Crystal, Space group, Theory, Result
CoIrGe, Pnma, DFT-r2SCAN, "Co 3d orbital occupancy per atom 7.8; cobalt 3d band centre (filled states only, Fermi level at zero) -2.13 eV; Ir 5d orbital occupancy per atom 8.1; iridium 5d band centre (filled states only, Fermi level at zero) -3.34 eV; Ge 4s orbital occupancy per atom 1.4; germanium 4s band centre (filled states only, Fermi level at zero) -10.23 eV"
K2NaScBr6, P2_1/c, DFT-HSE06, calculated Eg (direct) 4.78 eV; calculated band gap in the presence of spin-orbit coupling 4.61 eV; calculated lowest direct energy gap with spin–orbit effects 4.61 eV
C12H8CdN8, C2/c, DFT-HSE06, calculated Eg (direct) 3.34 eV; calculated band gap in the presence of spin-orbit coupling 3.32 eV
C11H18O4, P2_1, r2SCAN+rVV10, band-gap shift per unit pressure -119 meV/GPa; calculated derivative of the band gap with respect to ln V 1.16 eV; calculated direct-gap volume deformation potential aV 0.72 eV; hydrostatic bulk modulus 9.7 GPa
MgSc2HfS6, R3, DFT-r2SCAN, 15 component of the elastic stiffness tensor in Voigt notation -0.9 GPa
FeCo2Pt8, C2/m, DFT-r2SCAN, free-carrier plasma frequency 3.76 eV; Fermi velocity vF (rms) 3.14 ×10⁵ m/s; ρ·λ 13.2 ×10⁻¹⁶ Ω m²; lowest plasma frequency ωp 3.44 eV; largest principal value of ωp 3.96 eV; best-axis ρλ 11.2 ×10⁻¹⁶ Ω m²
Pd5Pt6Bi, Immm, DFT-r2SCAN, distance between the nearest palladium and platinum atoms 2.74 Å; NN Pt–Pt separation 2.75 Å; distance between the nearest palladium and bismuth atoms 2.78 Å
Cs2ThAt6, Fm-3m, DFT-HSE06, calculated band gap 3.3 eV